First-principles data

HfSbSr (I4/mmm) | revTPSS (remark: doubtful: it includes the strain energy of another functional's geometry) | E_f: -0.64 eV/atom
AlBN2 (Pmn21), biaxial ε∥ = +1%, (100) plane | HSE06+BSE | n at 589 nm including e–h interaction: 2.228
Cd2S4SeZn3 (Imm2) | DFT (LDA) | atomic volume: 21.3 Å³ per atom
YRhIn2 (Cmcm) | DFT (r2SCAN) | frequency of the lowest Γ-point optical mode (negative values denote imaginary frequencies): 80.64 cm^-1
BiGaS3 (P21/m) | mTASK | direction-averaged hole mass mh (harmonic mean): 1.765 m₀
BeSe (P42/mnm) | DD-RSH-CAM | computed band gap Eg: 4.22 eV; vs observed: BeSe (F-43m): band gap = 4.0 eV
CoPt2Sc3 (P4/mmm) | LDA+SOC | density of states within about 0.2 eV of the Fermi energy: 0.657 states/eV per atom | largest local spin magnetic moment μ_spin: 0.005 Bohr magnetons
Ba2HfO6Pt (Fm-3m) | DFT (r2SCAN) | E_f: -2.70 eV/atom
Al2GaN5Sc2 (R3m) | hybrid DFT (HSE06) | single-crystal elastic constant C13: 89.32 GPa | single-crystal elastic constant C33: 557.9 GPa | single-crystal elastic constant C44: 143.8 GPa | Hill-averaged Poisson ratio: 0.227 | polycrystalline longitudinal sound velocity: 9.702 km s⁻¹ | shear sound speed (polycrystalline): 5.765 km s⁻¹
NiTi2W (P4/mmm) | hybrid DFT (HSE06) | E_f: -0.15 eV/atom
As2In3P (I-4m2) | PET-OMAD-S (machine-learned potential) | GH: 26.67 GPa | Young's modulus (Voigt–Reuss–Hill average): 69.03 GPa | single-crystal elastic constant C11: 98.41 GPa | single-crystal elastic constant C12: 24.76 GPa | single-crystal elastic constant C13: 44.55 GPa | single-crystal elastic constant C33: 78.69 GPa
HfO8Zn6 (Fm-3m) | r2SCAN+D3(BJ) | atomic volume: 10.6 Å³ per atom
Ag4Ge2S5Te (Cm) | vdW-DF2 | atomic volume: 26.9 Å³ per atom
AuPtW (I4mm) | MACE-MPA-0 (machine-learned potential) | GH: 65.30 GPa | Young's modulus (Voigt–Reuss–Hill average): 177.4 GPa | single-crystal elastic constant C11: 318.1 GPa | single-crystal elastic constant C12: 158.5 GPa | single-crystal elastic constant C13: 167.8 GPa | single-crystal elastic constant C33: 258.4 GPa
Ba2Bi2O2Te3 (C2/m) | HLE16 | mean electronic dielectric constant ε∞: 9.091 | n∞ (orientational average): 3.015
CuIn4SSb4 (R3m), same cell size and shape as CdIn4Sb4S | PET-OMat-S (machine-learned potential) | frequency of the lowest Γ-point optical mode (negative values denote imaginary frequencies): -113.3 cm^-1
Ag3NbS3Se (R3m) | r2SCANh+SOC | computed band gap Eg: 2.39 eV
Mg2OS3Zn2 (Cm) | DFT-PBEsol | atomic volume: 18.1 Å³ per atom
AlNbTiW (P4mm) | DFT-PBEsol | atomic volume: 16.1 Å³ per atom
MgBeZnSe3 (P3m1), +2.4% shear strain between [1-100] and [0001] | HISS | computed band gap Eg: 3.66 eV
B6Ga2N5P3 (P3m1) | DFT (r2SCAN) | atomic volume: 9.5 Å³ per atom
MgScPt (Cmcm) | BEEF-vdW | atomic volume: 19.1 Å³ per atom
MoNb3S8 (R3m) | r2SCAN+D3(BJ) (remark: doubtful: the cell and its end members may not have kept one structure) | energy of mixing ΔE_mix (reference states: MoS2 and NbS2, both in space group R3m): 5.328 meV per atom
ScZr2AgCu2Al3 (Amm2) | r2SCAN+D3(BJ) | E_f: -0.42 eV/atom